Computed values

formula, space group, theory, result
yttrium copper sulfide (YCu5S4), No. 13, PBE, crystal density 5.17 g/cc; energy above the convex hull of competing phases 20 meV atom⁻¹; crystal binding energy relative to isolated atoms 4.03 eV atom⁻¹
nickel iron fluoride (NiFeF6), No. 83, r2SCAN+U, crystal density 3.64 g/cc; energy above the convex hull of competing phases 54 meV atom⁻¹; density of states at the Fermi level 0.16 per eV per atom